Calculated properties

| Formula | Symmetry | Case | Theory | Remark | Result |
|---|---|---|---|---|---|
| bare Mo(110) slab | - | reaction [C6H5N]H* + AlEt3 → [C6H5N]AlEt2* + C2H6 (AlEt3 = triethylaluminium) at a full inhibitor layer of aniline (bound by aniline → C6H6N* + ½ H2; 2.6 per nm²), in-plane cell area 1.54 nm² | r²SCAN+rVV10 | - | Bader charge of the reacting N atom at the transition state -1.47 e; Bader charge of the reacting H atom at the transition state 0.30 e; Bader charge of the reacting Al atom at the transition state 2.39 e; Bader charge of the reacting C atom at the transition state -0.49 e |
| perovskite SrHfO3 with 2 Al for Hf and 1 O vacancy in 8 formula units | - | lowest arrangement found, stress-free, space group Amm2, pseudocubic axes a ≤ b ≤ c, single domain at 0 K and fixed strain | PBEsol | the same calculation in r2SCAN+rVV10 missed its lab check | average static dielectric constant 27.7; static dielectric tensor component εaa 26.1; b-axis static dielectric constant 26.1; total (ionic + electronic) dielectric constant in the c direction 31.1 |
| amorphous 1:3:2 indium-gallium-zinc oxide | - | O atom (neighbours Ga at 1.92 Å (which has 3 O), Zn at 2.01 Å (5 O), Zn at 2.07 Å (4 O), In at 2.26 Å (6 O); 3.02 Å from the defect) at an O vacancy holding one H (charge 0; as H on metal; the missing O was bonded to 1 In, 1 Ga and 1 Zn; nearest metals Zn at 1.8 Å, Ga at 1.8 Å, In at 2.5 Å, Ga at 3.1 Å and Zn at 3.2 Å) | r²SCAN | a learned potential made the glass; this form is never the stable one in HSE06 | spin-up minus spin-down s-electron count in the atomic PAW sphere 0.007 electrons; p contribution to the atom's net spin in its projector augmented-wave (PAW) sphere 0.050 electrons |
| reaction MgCl(NCO)(g) → Mg(NCO)(g) + Cl(g) | - | - | CCSD(T)//ωB97X-D3(BJ) | not checked against measurements | ΔE_diss(0 K) 4.76 eV |
| Si(001) channel with Al-doped HfO₂/SiO₂ as gate dielectric | - | Si atom (bonded to 4 O at 1.60 to 1.62 Å; 1.7 Å into the amorphous SiO2 from the Si/SiO2 interface at the channel's upper face) in a stack | r²SCAN ΔSCF on HSE06 geometries | atoms' shifts narrowly missed their lab check; one small model of the interface; the frozen core made Si's shifts 12% too large in test molecules; includes this model's interface dipole | Si 2p core-electron binding energy shift (ΔCEBE), with the average inside the silicon set to zero 3.67 eV |
| gas-phase dissociative electron attachment e⁻ + BH2(OtBu) → BH(OtBu) + H⁻ | - | - | CCSD(T)//ωB97X-D3(BJ) | not checked against measurements | thermochemical threshold at 0 K 3.67 eV |
| CaTiO₃ (perovskite, 8 f.u. cell, 4 Zr in place of Ti) | - | single SQS cell clamped at its stress-free shape and volume, P1 space group, pseudocubic setting with a ≤ b ≤ c, one domain, T = 0 K | r²SCAN+rVV10 with PBEsol's Born charges and ε∞ | this method missed its lab check; the cell is polar, so this may be a frozen ferroelectric's response; r2SCAN+rVV10 overestimates undoped CaTiO3's permittivity | smallest eigenvalue of the static dielectric tensor 39.8; middle eigenvalue of the static dielectric tensor 44.7; maximum principal static relative permittivity 72.4 |
| low-density a-InGaZnO₄ model with ρ = 5.53 g·cm⁻³ | - | H atom (neighbours Zn at 1.62 Å (which has 3 O), Zn at 1.69 Å (3 O); nearest O at 2.75 and 2.84 Å) at an O vacancy holding one H (charge 0; as H on metal; the missing O was bonded to 1 In and 2 Zn; nearest metals Zn at 1.3 Å, Zn at 2.1 Å, In at 2.1 Å, Ga at 3.1 Å and Zn at 3.7 Å) | HSE06 on r²SCAN geometries | not checked against measurements; a learned potential made the glass; it may ionize in a larger cell; this form is never the stable one in HSE06 | isotropic hyperfine coupling a_iso(¹H) 90 MHz; smallest-magnitude principal value of the ¹H hyperfine tensor 87.0 MHz; middle eigenvalue of the ¹H hyperfine matrix (ordered by magnitude) 88.0 MHz; largest-magnitude principal value of the ¹H hyperfine tensor 95.0 MHz |
| dissociation of adsorbed AlH₂F into adsorbed AlH₂ and F on Ru(0001) | - | - | r²SCAN+rVV10//rev-vdW-DF2 | this method puts whole depositions too far uphill | energy of reaction with all species adsorbed separately 1.90 eV |
| aqueous cleavage of the Si-O bond of SiF2-O in the ring SiF2O(SiH2O)3 (a cluster model of SiO2) by HF2⁻ | - | with 3 extra explicit water molecules and 1 M etchant, via an associative route | LC-ωPBE-D3(BJ)/SMD//B3LYP-D4 | this method missed its lab check | Gibbs free energy of the reactant complex relative to the separated reactants at 25 °C 23.8 kJ mol⁻¹; ΔG_TS1 relative to the sum of the isolated reactants (Si–F bond making, T = 25 °C) 31.5 kJ mol⁻¹; ΔG of the first intermediate (adduct) vs. separated reactants at 25 °C -1.9 kJ mol⁻¹; G(TS2) − G(separated reactants) at 25 °C (TS2: Si–F formation + 2 H transfers) 25.6 kJ mol⁻¹; ΔG of the second intermediate vs. separated reactants (adduct, 25 °C) 3.1 kJ mol⁻¹; relative free energy ΔG of the adduct INT3 at 25 °C with the separated reactants as reference -3.4 kJ mol⁻¹ |
| amorphous 2:1:1 indium-gallium-zinc oxide | - | O atom (bonded to 2 In and 1 Ga; 3.58 Å from the defect) at an O vacancy holding one H (charge +1; as H on metal; the missing O was bonded to 2 In and 1 Ga; nearest metals In at 2.1 Å, In at 2.1 Å, Ga at 2.8 Å, Zn at 3.7 Å and Ga at 3.9 Å) | LAK on r²SCAN geometries | such values missed their lab check; a learned potential made the glass; includes a lasting rearrangement of the glass | ¹⁷O QCC (C_Q) 5.19 MHz |
| a-Si₃N₄ with an areal density of 4.3 per nm² for NH₂ and 4.3 per nm² for NH | - | MoO2Cl2 adsorbed on a full inhibitor layer of hexafluoroacetylacetone (enol) (bound by Hhfac + NH2* → C5HO2F6* + NH3; 1.7 per nm²), less one molecule per cell,, in-plane cell area 1.16 nm² | transition-state theory on rev-vdW-DF2//r²SCAN+rVV10 | not checked against measurements; one patch of a glass that a learned potential made; the slab has a lower form; with estimated vibrations | Arrhenius desorption activation energy of the intact molecule at 400 °C 0.84 eV; log10[k_des,mol (s⁻¹)] at 250 °C 9.2; log10[k_des,mol (s⁻¹)] at 400 °C 11.0; log10[k_des,mol (s⁻¹)] at 550 °C 12.1 |
| an extra Sb atom in hydrogenated amorphous silicon nitride (SiN:H) with 20% H | - | Fermi level at mid-gap | HSE06 on r²SCAN geometries | not checked against measurements; the glass is a bond-switching model; no lower charge was tried | charge state with the lowest formation energy 0.00 e |
| the gas-phase dissociative electron attachment e⁻ + C2F3Cl → C2F3 + Cl⁻ | - | parent molecule: chlorotrifluoroethylene | CCSD(T)//ωB97X-D3(BJ) | not checked against measurements | thermochemical threshold at 0 K 0.60 eV |
| S substituting for Ti at the metastable form of the coincidence interface of C54 TiSi2(001) with N-terminated TiN(111) | - | one solute atom per 1.38 nm², matched at 7:19 surface cells, rotated by 4.2°, TiN strained by -3.1% and -3.6%, with a the shortest axis and c the longest | r²SCAN | this method missed its lab check; an idealized interface, with no sites tried inside the TiN; the clean interface may be only metastable; the fracture surfaces are metastable; the conductor would break within itself first | Rice-Wang strengthening energy per solute atom (positive = strengthening, negative = embrittling), solute remaining on the TiSi₂ surface -5.14 eV; ΔW_sep (solute on the TiSi₂ fracture surface) -0.60 J m⁻² |
| TaAs (tantalum arsenide) | I4₁md | unsupported nanowire of diameter 0.6 nm with its axis along [110], made, Ta₄As₄ per period, 8 atoms in total | PBEsol on rescaled r²SCAN geometries | partly reconstructed from the ideal cut | g(EF), electronic density of states per atom at the Fermi level 0.340 states/(eV atom) |
| Ir(111) (clean surface) | - | O atom (in O3Ru; bonded to Ru) of reacted RuO4 (split into O3Ru (on Ir) and O (on Ir)), θ = 0.98 nm⁻² | PBEsol ΔSCF on r²SCAN+rVV10 geometries | its lab check passed, but had no case like this; other products may be lower | O 1s core-level binding energy (CLBE, Fermi-level reference, aligned to one measured peak) 529.57 eV |
| ZrO₂:(La,Ta) in the polar Pca2₁ phase, on 6.25% and 6.25% of cation sites respectively | - | (001) film, +2% biaxial strain, one Zr₂₈La₂Ta₂O₆₄ SQS | PBEsol | not checked against measurements | a-axis length 5.382 angstrom; cell parameter b 5.188 angstrom; unit-cell edge c 5.042 angstrom |
| gaseous LuH | - | name: lutetium monohydride | CCSD(T)//ωB97X-D3(BJ) | not checked against measurements | VIE 6.73 eV; IE_ad 6.73 eV |
| an interstitial H2 molecule in amorphous In2O3 | - | mean over sites beside voids, Fermi level at the conduction band minimum, against H2 gas | r²SCAN | a learned potential made the glass; not checked against measurements | energy of formation at charge 0 with H₂ remaining intact 0.16 eV |
| a shorted capacitor of wurtzite ZnO (0001) between Pd(111) electrodes | - | 8 cation planes thick, fcc Pd strained to fit the film, abrupt single-domain model | spin-polarized r²SCAN+rVV10 on geometries relaxed without spin | the same calculation in HSE06 missed its lab check; sensitive to spin; a band edge is near the Fermi level in r2SCAN+rVV10, so carriers may spill into the film | φBn at the interface where P points from the electrode into the film 0.25 eV; φBn at the interface where P points from the film into the electrode 0.30 eV; Φp (P pointing away from the interface) 0.94 eV; hole SBH at the interface on the head side of the polarization vector 0.89 eV |
| gas-phase reaction RuO4 + SiCl(OSiH3)3 → RuO3(OSi(OSiH3)3)Cl | - | second reactant: a molecular model of a chloride; surface modeled: silica | r²SCAN-D4//ωB97X-D3(BJ) | not checked against measurements | activation enthalpy at 298 K relative to the separated reactants on the singlet surface 115.5 kJ mol⁻¹ |
| gaseous GaClI⁺ | - | cation of: chloroiodogallium | ωB97M-V//ωB97X-D3(BJ) | - | 2S+1 (ground state) 1 |
| an isolated pair of neutral Sr and Ru atoms | - | lowest electronic state found, relative to the separate atoms | scalar-relativistic r²SCAN | not checked against measurements | interatomic potential energy U(r) at r = 0.3 Å 10120.1 eV; interatomic potential energy U(r) at r = 0.35 Å 6832.7 eV; interatomic potential energy U(r) at r = 0.45 Å 3430.0 eV; interatomic potential energy U(r) at r = 0.5 Å 2454.9 eV; interatomic potential energy U(r) at r = 0.6 Å 1366.3 eV; interatomic potential energy U(r) at r = 0.7 Å 819.6 eV |